Simulation summary

We ran r2SCAN meta-GGA on the (01-12) surface of Ta4Os (space group R-3m, rhombohedral) and found that its work function is 3.7 eV. We ran r2SCAN+rVV10 on the (110) surface of beta-Ta3Ge and found that its work function is 3.8 eV. We ran r2SCAN meta-GGA on the (211) surface of LuPt8 (space group I4/mmm, tetragonal) and found that its work function is 4.8 eV. When the (112) surface of ZrNiAu (space group Pnma, orthorhombic) (spin polarization neglected) is calculated with r2SCAN meta-GGA, the work function is 4.2 eV. We ran r2SCAN meta-GGA on the (10-10) surface of NiAs-type titanium monoarsenide (space group P63/mmc, hexagonal) and found that its work function is 4.7 eV. When the (101) surface of ZrTiAs (space group Pnma, orthorhombic) is calculated with r2SCAN+rVV10, the work function is 3.7 eV. We ran r2SCAN meta-GGA on the (10-10) surface of Hf3Ti2Sb3 (space group P63/mcm, hexagonal) and found that its work function is 4.4 eV. When the (110) surface of CaPtSb (space group F-43m, cubic) is calculated with r2SCAN+rVV10, the work function is 3.3 eV. When the (001) surface of La4Mg (space group I4/mmm) is calculated with r2SCAN meta-GGA, the work function is 2.7 eV. When the (001) surface of SrRu2Ge2 (space group I4/mmm, tetragonal) is calculated with r2SCAN meta-GGA, the work function is 1.9 eV. When the (010) surface of Sr2CuSi3 (space group Fmmm, orthorhombic) is calculated with r2SCAN meta-GGA, the work function is 2.3 eV. We ran r2SCAN meta-GGA on the (010) surface of IrCdIn (space group Pmmm, orthorhombic) and found that its work function is 4.0 eV. We ran r2SCAN meta-GGA on the (130) surface of ScPtCd (space group Cmcm, orthorhombic) and found that its work function is 3.8 eV. When the (01-15) surface of Sc4Sb3Se (space group R-3m) is calculated with r2SCAN+rVV10, the work function is 3.9 eV. We ran r2SCAN meta-GGA on the (001) surface of K3Au5In (space group Imma, orthorhombic) and found that its work function is 3.2 eV. When the (100) surface of C15 CaPt2 (space group Fd-3m, cubic) is calculated with DFT (PBEsol), the work function is 3.6 eV. When the (100) surface of V8N (space group P42/mnm, tetragonal) is calculated with r2SCAN meta-GGA, the work function is 4.8 eV. We ran r2SCAN meta-GGA on the (11-20) surface of La3Ir2 (space group R-3) and found that its work function is 2.5 eV. When the (011) surface of Sm3GaC (space group Pnma, orthorhombic) is calculated with r2SCAN meta-GGA, the work function is 3.0 eV. When the (101) surface of Sc3Ag4Al4 (space group Immm) is calculated with DFT-LDA, the work function is 3.5 eV. We ran r2SCAN meta-GGA on the (112) surface of Li2Mg2Ag5 (space group I4/mmm, tetragonal) and found that its work function is 3.7 eV. We ran r2SCAN meta-GGA on the (102) surface of Ti2ZnAl (space group P4/mmm) and found that its work function is 4.4 eV. We ran r2SCAN meta-GGA on the (110) surface of Zr4NbTe4 (space group I4/m) and found that its work function is 3.5 eV. We ran r2SCAN meta-GGA on the (110) surface of VNi27Si26 (space group Pm-3m, cubic) and found that its work function is 4.8 eV. We ran DFT (PBEsol) on the (201) surface of NbGe (space group P213, cubic) and found that its work function is 4.3 eV. When the (311) surface of CaTlBi2 (space group P4/mmm) is calculated with r2SCAN+rVV10, the work function is 3.4 eV. We ran r2SCAN meta-GGA on the (130) surface of CaMg2Pt (space group Cmcm) and found that its work function is 3.4 eV. When the (021) surface of CeSiO (space group Cmcm, orthorhombic) is calculated with r2SCAN meta-GGA, the work function is 4.1 eV. When the (13-1) surface of Li2Mg6Al (space group C2/m, monoclinic) is calculated with r2SCAN meta-GGA, the work function is 3.7 eV. We ran DFT (PBEsol) on the (10-10) surface of NiAs-type scandium monotelluride and found that its work function is 3.8 eV. We ran r2SCAN+rVV10 on the (10-1) surface of Na6LiBa2 (space group C2/m) and found that its work function is 2.6 eV. When the (31-1) surface of Ca2MgCu2 (space group C2/c, monoclinic) is calculated with r2SCAN meta-GGA, the work function is 3.4 eV.